According to PBEsol on HSE06 geometries, a cadmium atom occupying a zirconium lattice site in monoclinic O2Zr in P21/c, no. 14 (charge -1, spin 1/2, about C1 symmetry, nucleus: O with 3 Zr at 2.14 to 2.24 Å and 1 Cd at 2.34 Å, 2.68 Å from the atom with the most spin) (remark: this charge is never the stable one) has a ¹⁷O isotropic hyperfine coupling constant of -2.73 MHz, an anisotropic ¹⁷O hyperfine coupling constant b (A∥ = a + 2b) of -6.15 MHz, a ¹⁷O nuclear quadrupole coupling e²Qq/h of -1.06 MHz and a N↑ − N↓ in the atom's Voronoi cell of 0.038 electrons.
At the HSE06 level, an yttrium atom occupying a hafnium lattice site next to a magnesium atom occupying a hafnium lattice site in m-HfO2 (charge 0, spin 1/2, about C1 symmetry, nucleus: O with 1 O at 1.32 Å, 1 Hf at 2.29 Å and 1 Mg at 2.30 Å, with the most spin) shows a ¹⁷O isotropic hyperfine coupling constant of -41.7 MHz, an anisotropic ¹⁷O hyperfine coupling constant b (A∥ = a + 2b) of -80.6 MHz, a N↑ − N↓ in the atom's Voronoi cell of 0.448 electrons, a local s-channel spin population (PAW-sphere projection) of 0.008 electrons and an atomic p spin population ρp (PAW sphere) of 0.379 electrons.
According to DD-PBE0 on HSE06 geometries, a zirconium atom occupying an aluminum lattice site next to a fluorine atom occupying an oxygen lattice site in sapphire (Al2O3) (charge +1, spin 1/2, about C1 symmetry, nucleus: O with 3 Al at 1.83 to 1.99 Å and 1 Zr at 2.16 Å, 2.16 Å from the atom with the most spin) has a ¹⁷O isotropic hyperfine coupling constant of -2.24 MHz, an anisotropic ¹⁷O hyperfine coupling constant b (A∥ = a + 2b) of -5.26 MHz, a ¹⁷O nuclear quadrupole coupling e²Qq/h of 2.68 MHz and a N↑ − N↓ in the atom's Voronoi cell of 0.051 electrons.